First-principles data

crystal  space group  system  method  remark  result
4H-SiC  -  Co_i defect, N↑ − N↓ equivalent to 2 μB at q = +1 and 1 μB at q = 0, higher-lying local minimum at q = +1  DD-r2SCAN  one charge is never the lowest (negative U); such values missed their lab check  FWHM at 0 K of the luminescence from electron capture by a centre of charge +1 0.34 eV; PL band width W(0 K) for hole capture by the 0 state 0.33 eV
monoclinic HfO2  -  As_Hf defect, net magnetization 1 μB (q = 0), 0 μB (q = -1)  HSE06  one charge is never the lowest (negative U); the host also self-traps holes; such values missed their lab check  PL band width W(0 K) for hole capture by the -1 state 0.49 eV
alpha-quartz SiO2  No. 154  Ir_Si defect, N↑ − N↓ equivalent to 2 μB at q = +1 and 3 μB at q = 0, higher-lying local minimum at q = +1  HSE06  such values missed their lab check  FWHM at 0 K of the luminescence from electron capture by a centre of charge +1 0.58 eV
beta-Si3N4  -  P_N defect, N site, CN = 3 (Si), d_avg = 1.74 Å, M = 0 μB (q = 0), 1 μB (q = -1)  HISS  one charge is never the lowest (negative U); such values missed their lab check  PL band width W(0 K) for hole capture by the -1 state 0.83 eV
diamond cubic Si  Fd-3m  N on Si's site, net spin 1 μB at charge 0 and 0 μB at charge -1  DD-r2SCAN  such values missed their lab check  PL band width W(0 K) for hole capture by the -1 state 0.20 eV